{"formula": "Cd6 S1 Se2 Te3", "sg": "P4̄m2", "case": "neutral Cd vacancy (V_Cd) (site 1 of 3), 24-atom supercell, referenced to the pure elements", "xc": "DFT (LDA)", "remark": "doubtful: it includes the strain energy of another functional's geometry", "ΔEf [eV]": 2.50}
{"formula": "Sc4As2SeS", "sg": "P2/m", "case": "neutral N interstitial, 32-atom cell, from the pure elements", "xc": "BEEF-vdW", "remark": "doubtful: it includes the strain energy of another functional's geometry", "ΔEf [eV]": 0.83}
{"formula": "Al1 As2 In2 P1", "sg": "I4̄m2", "case": "neutral In vacancy (V_In), 30-atom supercell, referenced to the pure elements", "xc": "DFT-PBEsol", "ΔEf [eV]": 3.78}
{"formula": "Mo4 S1 Se6 Te1", "sg": "P3m1", "case": "neutral native Te interstitial (Teᵢ), 48-atom supercell, referenced to the pure elements", "xc": "optB88-vdW", "remark": "doubtful: it includes the strain energy of another functional's geometry", "ΔEf [eV]": 3.90}
{"formula": "Cs₂Li₂ZrSe₄ (cesium lithium zirconium selenide)", "sg": "C222", "case": "neutral Cs vacancy (V_Cs), 36-atom supercell, referenced to the pure elements", "xc": "DFT-HSE06", "remark": "doubtful: it includes the strain energy of another functional's geometry", "ΔEf [eV]": 3.85}
{"formula": "V2Ni9Ge", "sg": "P4/mmm", "case": "neutral Ge vacancy, 48-atom cell, from the pure elements", "xc": "DFT-PBEsol", "ΔEf [eV]": 1.86}
{"formula": "C15b-type YbCu₄In", "case": "neutral Yb vacancy (V_Yb), 24-atom supercell, referenced to the pure elements", "xc": "AM05", "remark": "doubtful: it includes the strain energy of another functional's geometry", "ΔEf [eV]": 3.07}
{"formula": "Mg₃CdZn₂Se₆ (magnesium cadmium zinc selenide)", "sg": "Cm", "case": "neutral Mg vacancy (V_Mg) (site 3 of 3), 36-atom supercell, referenced to the pure elements", "xc": "PBEsol+D3(BJ)", "remark": "doubtful: it includes the strain energy of another functional's geometry", "ΔEf [eV]": 5.15}
{"formula": "ErPd₃S₄ (erbium palladium sulfide)", "sg": "Pm3̄n", "case": "neutral Er vacancy (V_Er), 32-atom supercell, referenced to the pure elements", "xc": "DFT-PBEsol", "ΔEf [eV]": 5.55}
{"formula": "Ge3 Sn1 Te4", "sg": "R3m", "case": "neutral Ge vacancy (V_Ge), 32-atom supercell, referenced to the pure elements", "xc": "DFT-HSE06", "remark": "doubtful: it includes the strain energy of another functional's geometry", "ΔEf [eV]": 0.54}
{"formula": "Pb₆SnS₇ (lead tin sulfide)", "sg": "Immm", "case": "neutral interstitial Cu (Cuᵢ), 28-atom supercell, referenced to the pure elements", "xc": "DFT-r2SCAN", "remark": "doubtful", "ΔEf [eV]": 1.27}
{"formula": "C1 Na2 S3", "sg": "C2/c", "case": "neutral C vacancy (V_C), 36-atom supercell, referenced to the pure elements", "xc": "DFT (LDA)", "remark": "doubtful: it includes the strain energy of another functional's geometry", "ΔEf [eV]": -0.30}